First-principles data

We ran rev-vdW-DF2 with HSE06 band edges on Bi on Sb's site in Al8SbAs7 in F-43m (an ordered alloy, with the pure elements as reservoirs) (remark: not checked against measurements) and found that its defect formation energy E^f for a mid-gap Fermi level is 0.71 eV and its favoured charge state with the Fermi energy at the middle of the band gap is 0.00 e.